DFT results

With r²SCAN+rVV10, we obtain for the reaction MoOF4 → MoOF3* + F* (opening one of the surface's Si-Si bonds) on Si(100)-(2×1) with two H per dimer, one on each dimer atom (slab cell with a surface area of 1.18 nm²) (remark: this method missed its lab check on barriers; a lower path may exist; a spin crossing wasn't calculated; a structure isn't fully relaxed; an electron probably moves on adsorption) an activation energy Ea referenced to the adsorbed state of 1.17 eV.

Calculations on hexagonal PbNiLu (P-62m, no. 189) (after r2SCAN structural relaxation) with r2SCAN meta-GGA yield a ρλ along the a axis at constant λ of 54.3 ×10⁻¹⁶ Ω m², a product of bulk resistivity and electron mean free path for current along c, with constant mean free path of 10.6 ×10⁻¹⁶ Ω m² and a resistivity × mean free path (constant MFP, based on direction-averaged conductivity) of 22.9 ×10⁻¹⁶ Ω m².